We ran r2SCAN on GdVO4 (P4/nbm) and found that its magnetic moment per atom is 0.00 μ_B/atom.
We ran r2SCAN+rVV10 on Rb$_2$SrCd$_2$Te$_4$ (C2/m) and found that its hull distance is 0.0 meV per atom, its E$_{coh}$ per atom is 2.97 eV per atom, its calculated density is 4.94 g/cm3 and its SOC-corrected formation energy is -1.151 eV per atom.
We ran r2SCAN on Pd6Sn2P (P-62m) (remark: metallic, and in good metals electrons carry most of the heat) and found that its Pugh's ductility index (B/G) is 3.45, its speed of sound (longitudinal) is 4.57 km/s, its speed of sound (transverse waves) is 2.09 km/s, its average speed of sound is 2.36 km/s, its T$_D$ is 278 K and its κ$_{min}$ is 0.76 W/m-K.
When Ca$_2$CuRhN$_2$ (Pmmm) is calculated with r2SCAN, the mean net atomic charge of Ca from Bader analysis is 1.45 e, the mean net atomic charge of Cu from Bader analysis is 0.23 e, the mean net atomic charge of Rh from Bader analysis is -0.15 e and the mean net atomic charge of N from Bader analysis is -1.49 e.